an oxygen vacancy in a TiN(001)/a-HfO₂/TiN(001) electrode stack (in amorphous HfO₂, 4.3 Å from the outermost electrode layer at interface 2, site with 3 Hf nearest neighbours, areal density 8.6×10¹³ cm⁻²) was studied in LAK (remark: one site in one model; not checked against measurements), where its defect formation energy, E_F set by the metal electrode, μ from the total energy of the O₂ molecule equals 6.61 eV, its gettering energy of this site's O into interior interstitial sites of the electrode (negative = favorable) equals 8.52 eV, its scavenging energy for moving this site's O into an existing N vacancy in the electrode (negative = favourable) equals 2.09 eV and its energy to move O from this site to the nearer interface (negative if favorable) equals 1.67 eV.